First-principles data

At the HISS level, missing O atom near the interface of amorphous La$_{2}$O$_{3}$ with amorphous HfO$_{2}$ (5.7 Å into the amorphous La2O3 from interface 1, at a site bonded to 4 La) (remark: one site in one model; a nearby site is lower; a lower state of another sort isn't counted; not converged with the cell's size; the same calculation in HSE06 missed its lab check) shows a U_eff (q = 0) of -0.06 eV. At the r2SCAN-D4/SMD//B3LYP-D4 level, the aqueous cleavage of the Ti-N bond of TiF3-NH2 (a cluster model of the oxidised surface of a nitride of Ti) by HCl (3 further explicit waters, etchant at 1 mol/L, its parts already together, a path on which the metal first binds the new group) (remark: this method missed its lab check; the change with temperature is unreliable; the metal has fewer neighbors than in many solids, so may react far more easily than its film; the metal may hold too few waters; ωB97M-V's barriers on metals are below measured ones) shows a log10(k$_{Eyring}$/s⁻¹) per bond at 80 °C with 1 mol/L pre-associated etchant of 4.1. According to DFT-r2SCAN, migration of the iodine interstitial in hexagonal tantalum(III) nitride (P$\bar{6}$m2) (at rest I takes a site of N and pushes that atom out, at the highest saddle for diffusion in three dimensions, I next to 2 N and 3 Ta, host N displaced off the lattice sites) has a d$_{min}$(I-N) of 1.83 Å, a d$_{min}$(I-Ta) of 2.35 Å and an off-centre distance of iodine from the closest ideal nitrogen site (vacated) of 0.71 Å. According to DFT-r2SCAN, an O atom (bonded to 2 In and 2 Zn; 2.86 Å from the defect) at an O vacancy (charge 0; the missing O was bonded to 4 Zn; nearest metals Zn at 1.6 Å, Zn at 1.7 Å, Zn at 1.8 Å, Zn at 2.5 Å and In at 3.0 Å) in amorphous In-Zn mixed oxide with a molar In-to-Zn ratio of 1:5 (remark: not checked against measurements; a learned potential made the glass; it may ionize in a larger cell; with the core hole its sign may differ) has an initial-state O 1s binding energy relative to the average for oxygen in the defect-free film of 0.80 eV and an initial-state O 1s core-level binding energy shift relative to the same atom in the defect-free structure of 0.23 eV. At the r2SCAN+rVV10 level, the reaction 1/2 O2(g) → O(surface) on 4H-SiC(000$\bar{1}$) terminated by one H per top-layer C atom, after adsorption of 12.2 O nm⁻² (0.98 nm² cell) (remark: this method missed its lab check on metals; a rebuilt layer, which a real surface needn't reach; on the hexagonally stacked one of this polytype's two terraces) shows a mean reaction energy between zero coverage and this coverage of -3.25 eV and a mean ΔE$_{rxn}$ from 6.1 nm⁻² up to this coverage of -4.11 eV. At the r2SCAN+rVV10 on r2SCAN geometries level, Ni interstitial in a-Ta$_{2}$O$_{5}$ (charge 0, mean over cells' lowest sites) (remark: not checked against measurements; a learned potential made the glass) shows a heat of solution relative to bulk Ni of 1.39 eV and a solution energy (atomic Ni reference) of -3.46 eV. According to rev-vdW-DF2, the reaction Ni(CH2CHCH2)(Cp)* → Ni(CH2CHCH)(Cp)* + H* on Ni-terminated δ-Ni2Si(100) (axes b < a < c) precovered with 7.6 H per nm² (1.05 nm² cell) (remark: this method missed its lab check on clean surfaces' barriers; the layer rearranges into a higher form than its reference, and a lower one may exist; an adsorbate's ring lies on the surface, and has nearly left its metal; the barrier may be too high, as the path starts above the reactants' lowest state) has a forward barrier E$_{a}$,fwd, referenced to the adsorbed reactant of 0.99 eV. According to DD-PBE0 on HSE06 geometries, Ca on Ga's site in beta-Ga2O3 (C2/m) (charge +1, spin 1, on the Ga site with 6 O at a mean 2.00 Å, about C1 symmetry, nucleus: Ga with 4 O at 1.81 to 1.88 Å, 3.59 Å from the atom with the most spin) (remark: the sign means little, as η is near 1) has a ⁶⁹Ga nuclear quadrupole coupling eQV_zz/h of -32.4 MHz. According to PBEsol ΔSCF on r2SCAN+rVV10 geometries, a surface Hf atom (bonded to 3 O and 4 F, and to C of the adsorbate; 2.2 Å below the adsorbate-free surface's top heavy atom) beside intact adsorbed AlMe3 on fluorinated monoclinic HfO2(-111), with 18.3 F per nm² (coverage 0.76 per nm²) (remark: its lab check passed, but had no case like this; the surface is metastable, as it has a lower form; partly dissociated, with a bond stretched by over 18%; its calibration, in a metal, may not carry over; at best metastable, as a reacted form is lower; a bond of the surface opens; less sure, as electrons probably drifted into a level that the hole pulls down; less sure for a transition metal in a compound) has a Hf 4f7/2 BE (vs. E$_{vac}$ of the adsorbate-free surface, one-point calibration to experiment) of 23.86 eV. At the r2SCAN molecular dynamics level, the recoil ejection of Al from the surface of initially adsorbate-free Al(111) slab with O added at an areal density of 3.6 nm⁻² (kick along the outward normal to the Al atom, which has 6 Al-Al and 2 Al-O bonds to the surface and lies 0.61 Å below the highest atom, 0.83 nm² cell at 0 K, one trajectory after a recoil of 6.779 eV) shows a maximum restoring force on the Al atom of 2.15 eV/Å, an upward displacement of the Al atom at maximum force of 2.06 Å, an angle between the flight direction and the surface normal as the Al comes clear of 27 degrees, a lateral kinetic energy of the Al atom as it clears the surface of 0.11 eV, a slab kinetic energy as the Al atom clears the surface of 0.55 eV and a maximum slab-atom displacement d$_{max}$ as the Al clears the surface of 0.87 Å. At the DFT-HSE06 level, a missing O atom near the interface of SiO$_{2}$ with 4H-SiC(1$\bar{1}$00) (2.0 Å into the amorphous SiO2 from interface 1, at a site bonded to 2 Si) (remark: one site in one model; one charge is only metastable; this method missed its lab check) shows an ε(+2/+1) − E$_{VBM}$, 4H-SiC of -0.08 eV, a +2/+1 charge-transition level with respect to the 4H-SiC CBM, positive below it of 3.21 eV, an E(+2/+1) − E$_{V}$, with E$_{V}$ of amorphous SiO$_{2}$ of 2.12 eV and an E$_{C}$ − E$_{t}$ (+2/+1, a-SiO$_{2}$) of 5.35 eV. According to rev-vdW-DF2, the reaction Al(C2H5)(acac)* → Al(acac)* + C2H5* on Al-terminated Ni2Al3(10-11) (acac: acetylacetonate) (remark: this method puts whole depositions too far uphill) has a reaction energy relative to isolated adsorbed species, without coadsorbate interactions of 0.28 eV.